TASK on r2SCAN+rVV10 geometries predicts that 2H-WSe2 (P63/mmc) substitutionally doped with arsenic to 5.0×10²⁰ cm⁻³ (1.56% of the selenium sites) (non-SOC calculation, bulk layered phase, ordered array of charge-neutral dopants, undoped lattice constants from r2SCAN+rVV10) (remark: the same calculation in HSE06 missed its lab check) has a theoretical change in the band gap on doping (between the host-like band edges) of -0.046 eV. r²SCAN predicts that crystalline InGaZnO4 (R3m) containing 4.9×10²⁰ cm⁻³ of substitutional Hf on 4% of the Ga positions (gallium and zinc occupying different crystal layers, neutral dopant superlattice, r2SCAN cell parameters of the undoped host, SOC excluded) (remark: the same calculation in HSE06 missed its lab check) has a theoretical change in the band gap on doping (between the host-like band edges) of 0.027 eV. TASK on r2SCAN geometries gives crystalline InGaZnO4 (R3m) containing 7.7×10²⁰ cm⁻³ of substitutional Be on 6.25% of the Zn positions (gallium and zinc occupying different crystal layers, neutral dopant superlattice, r2SCAN cell parameters of the undoped host, SOC excluded) (remark: the same calculation in HSE06 missed its lab check) a theoretical change in the band gap on doping (between the host-like band edges) of 0.035 eV. LAK on r2SCAN+rVV10 geometries gives 2H-WS2 (P63/mmc) substitutionally doped with phosphorus to 7.7×10²⁰ cm⁻³ (2.08% of the sulfur sites) (non-SOC calculation, bulk layered phase, ordered array of charge-neutral dopants, undoped lattice constants from r2SCAN+rVV10) (remark: the same calculation in HSE06 missed its lab check) a theoretical change in the band gap on doping (between the host-like band edges) of -0.077 eV. r²SCAN gives germanium-doped SnO2 (P42/mnm) with [Ge_Sn] = 5.7×10²⁰ cm⁻³ (2.08% of that sublattice) (neutral dopants in a periodic supercell, undoped r2SCAN lattice parameters, without SOC) (remark: the same calculation in HSE06 missed its lab check) a theoretical change in the band gap on doping (between the host-like band edges) of -0.070 eV. r²SCAN predicts that W-doped InGaZnO4 (R3m, 25% of In sites substituted, 3.1×10²¹ cm⁻³) (gallium and zinc occupying different crystal layers, neutral dopant superlattice, r2SCAN cell parameters of the undoped host, SOC excluded) (remark: the same calculation in HSE06 missed its lab check; dopant states pin the Fermi level, so the carrier count is an estimate) has a theoretical change in the band gap on doping (between the host-like band edges) of 0.125 eV. HSE06 on r2SCAN geometries gives C-doped InP (F-43m, 6.1×10²⁰ cm⁻³, 3.12% of P sites substituted) (neutral dopant repeated periodically, cell clamped at the dopant-free r2SCAN+rVV10 lattice, SO coupling ignored) (remark: this method missed its lab check) a theoretical change in the band gap on doping (between the host-like band edges) of -0.124 eV. LAK on r2SCAN geometries predicts that ZnO (P63mc) with In on 2.08% of the Zn sites (8.8×10²⁰ cm⁻³) (periodic array of neutral dopants, at the undoped r2SCAN lattice, no spin-orbit coupling) (remark: the same calculation in HSE06 missed its lab check) has a theoretical change in the band gap on doping (between the host-like band edges) of -0.092 eV. HSE06 on r2SCAN geometries predicts that InP (F-43m) with Sn on 6.25% of the In sites (1.2×10²¹ cm⁻³) (periodic array of neutral dopants, at the undoped r2SCAN+rVV10 lattice, no spin-orbit coupling) (remark: this method missed its lab check) has a theoretical change in the band gap on doping (between the host-like band edges) of -0.159 eV. r²SCAN gives heavily doped Ge (Fd-3m) with Si substituting for 1.56% of the host atoms (6.8×10²⁰ cm⁻³) (neutral dopants in a periodic supercell, undoped r2SCAN lattice parameters, without SOC, CBM taken at L) (remark: the same calculation in HSE06 missed its lab check; the band edge that is followed isn't the host's outermost in this method) a theoretical change in the band gap on doping (between the host-like band edges) of 0.012 eV. LAK on r2SCAN+rVV10 geometries predicts that 2H-WS2 (P63/mmc) substitutionally doped with vanadium to 3.7×10²⁰ cm⁻³ (2% of the tungsten sites) (non-SOC calculation, bulk layered phase, ordered array of charge-neutral dopants, undoped lattice constants from r2SCAN+rVV10) (remark: the same calculation in HSE06 missed its lab check) has a theoretical change in the band gap on doping (between the host-like band edges) of -0.035 eV. r²SCAN predicts that heavily doped Ge (Fd-3m) with As substituting for 0.463% of the host atoms (2.0×10²⁰ cm⁻³) (neutral dopants in a periodic supercell, undoped r2SCAN lattice parameters, without SOC, CBM taken at L) (remark: the same calculation in HSE06 missed its lab check; the band edge that is followed isn't the host's outermost in this method) has a theoretical change in the band gap on doping (between the host-like band edges) of -0.016 eV.